Simulation summary

Task: estimate the r2SCAN-L result for D03 Fe₃Ga.
Answer: enthalpy of formation -0.09 eV/atom

Task: estimate the HSE06 hybrid DFT result for As₃KMg₄ [No. 166].
Answer: enthalpy of formation -0.75 eV/atom

Task: estimate the DFT (PBEsol) result for CdHfN2 [I-42d].
Answer: enthalpy of formation -0.80 eV/atom

Q: What does DFT (PBEsol) give for Ag₂Cs₃I [No. 123]?
A: The enthalpy of formation is -0.43 eV/atom.

Q: What does rMS-RPBEl give for AsBaO₆Pd [No. 149]?
A: The enthalpy of formation is -1.22 eV/atom.

Q: What does DFT-LDA give for BeSeTe₃Zn₃ [No. 8] (remark: doubtful: it includes the strain energy of another functional's geometry)?
A: The enthalpy of formation is -0.40 eV/atom.

Q: What does r2SCAN-L give for NaCaAsO4 [I-4]?
A: The enthalpy of formation is -2.09 eV/atom.

Task: estimate the PET-OMat-S (machine-learned potential) result for Ga3Sn [Pm-3m].
Answer: enthalpy of formation 0.04 eV/atom